First-principles data

crystal	space group	system	functional	maximum long-time d-shell magnetic moment in the paramagnetic phase [Bohr magnetons]	max. d-shell μ_inst [Bohr magnetons]
tetragonal Sr2Rh2GeSi	P4mm, tetragonal	-	PBEsol+DMFT	0.000	1.145
Ru3Ir2Co5	P3m1	Fe substituting for Co (site 1 of 5), 20% Fe	PBEsol+DMFT	1.742	2.383